{"compound": "trigonal Ta2N", "space_group": "P-3m1, trigonal", "system": "O randomly substituted for N, defect-to-lattice-site ratio 3.0:100, corresponding to 9% of the nitrogen positions", "method": "DFT-PBEsol", "density [g/cm³]": 15.8, "volume change from the perfect crystal with as many sites (uncertain by 0.5 points or more) [%]": 0.0}
{"compound": "germanium and titanium co-doped Hf0.5Zr0.5O2, monoclinic P21/c polymorph, 3.12% and 3.12% of cation sites respectively", "system": "unstressed, disorder represented by a single Hf15Zr15GeTiO64 quasirandom cell", "method": "r2SCAN+rVV10", "density [g/cm³]": 7.824, "effective polar phonon frequency [cm-1]": 342}
{"compound": "ZnO in the B4 (wurtzite) structure", "system": "(0001) growth plane, -3% biaxial strain", "method": "r2SCAN+rVV10", "density [g/cm³]": 5.953, "effective polar phonon frequency (perpendicular to c) [cm-1]": 417, "effective polar phonon frequency (along c) [cm-1]": 430}
{"compound": "solid In(Me)3", "system": "molecular crystal, SG P42/n, 8 f.u./primitive cell", "method": "rev-vdW-DF2", "remark": "the crystal has an imaginary mode", "density [g/cm³]": 2.010, "lattice constant a [Å]": 12.924, "lattice constant c [Å]": 6.328, "lowest optical phonon wavenumber at Γ [cm-1]": 9}
{"compound": "tetragonal (P42/nmc) Hf0.5Zr0.5O2 with Si on 3.12% of the cation sites and uncompensated vacancies on 1.56% of the O sites", "system": "stress-free, one quasi-random Zr16Hf15SiO63 cell", "method": "r2SCAN+rVV10", "density [g/cm³]": 8.121, "effective polar phonon frequency [cm-1]": 198}
{"compound": "Hf0.5Zr0.5O2, tetragonal, S.G. P42/nmc, cation sites 6.25% Ca and 6.25% W", "system": "unstressed, disorder represented by a single Hf14Zr14Ca2W2O64 quasirandom cell", "method": "r2SCAN+rVV10", "remark": "the tetragonal cell is distorted, and is tetragonal only on average", "density [g/cm³]": 8.055, "effective polar phonon frequency [cm-1]": 223}
{"compound": "Ba-doped m-HfO2 (P21/c), 3.12 cat% Ba, with 1.56% compensating O vacancies", "system": "coherent with the (001) plane of the polar phase at -3% biaxial strain, in its own most stable orientation, one SQS supercell (Hf31BaO63)", "method": "r2SCAN+rVV10", "density [g/cm³]": 10.470, "effective polar phonon frequency [cm-1]": 362}
{"compound": "strontium and molybdenum co-doped ZrO2, monoclinic P21/c polymorph, 3.12% and 3.12% of cation sites respectively", "system": "unstressed, disorder represented by a single Zr30SrMoO64 quasirandom cell", "method": "r2SCAN+rVV10", "density [g/cm³]": 5.826, "effective polar phonon frequency [cm-1]": 339}
{"compound": "Hf0.5Zr0.5O2, tetragonal, S.G. P42/nmc, cation sites 12.5% Sc and 12.5% Ta", "system": "unstressed, disorder represented by a single Hf12Zr12Sc4Ta4O64 quasirandom cell", "method": "r2SCAN+rVV10", "density [g/cm³]": 8.089, "effective polar phonon frequency [cm-1]": 191}
{"compound": "polar Pca2₁ phase of ZrO2 with 3.12 cat.% Ca and compensating vacancies on 1.56% of O sites", "system": "(111) epitaxial film, -1% biaxial strain, alloy modeled by one Zr31CaO63 SQS", "method": "r2SCAN+rVV10", "density [g/cm³]": 5.968, "effective polar phonon frequency [cm-1]": 308}
{"compound": "monoclinic (P21/c) HfO2 with Sc on 12.5% of the cation sites and F on 6.25% of the anion sites", "system": "stress-free, one quasi-random Hf28Sc4O60F4 cell", "method": "r2SCAN+rVV10", "density [g/cm³]": 9.395, "effective polar phonon frequency [cm-1]": 348}
{"compound": "wurtzite AlN with Sc on 41.7% of the cation sites", "system": "(0001) film at +2% biaxial strain, one quasi-random Al28Sc20N48 cell", "method": "r2SCAN+rVV10", "density [g/cm³]": 3.409, "effective polar phonon frequency (perpendicular to c) [cm-1]": 589, "effective polar phonon frequency (along c) [cm-1]": 407}
{"compound": "Y-doped wurtzite AlN with Y on 16.7% of cation sites", "system": "(0001) epitaxial film, +1% biaxial strain, alloy modeled by one Al40Y8N48 SQS", "method": "r2SCAN+rVV10", "density [g/cm³]": 3.687, "effective polar phonon frequency (perpendicular to c) [cm-1]": 587, "effective polar phonon frequency (along c) [cm-1]": 508}
{"compound": "cubic RuAl", "space_group": "Pm-3m, cubic", "system": "S randomly substituted for Al, defect-to-lattice-site ratio 6.1:100, corresponding to 12% of the aluminum positions", "method": "DFT-PBEsol", "density [g/cm³]": 8.15, "volume change from the perfect crystal with as many sites (uncertain by 0.5 points or more) [%]": -0.6}
{"compound": "a-Rh80O20", "system": "melt-and-quench method", "method": "DFT-PBEsol", "remark": "a learned potential made the glass", "density [g/cm³]": 10.9}
{"compound": "Si-doped t-Hf0.5Zr0.5O2 (P42/nmc, 6.25% Si on cation sites)", "system": "coherent with the (111) plane of the polar phase at +2% biaxial strain, in its own most stable orientation, one SQS supercell (Hf15Zr15Si2O64)", "method": "r2SCAN+rVV10", "remark": "the tetragonal cell is distorted, and is tetragonal only on average", "density [g/cm³]": 7.883, "effective polar phonon frequency [cm-1]": 268}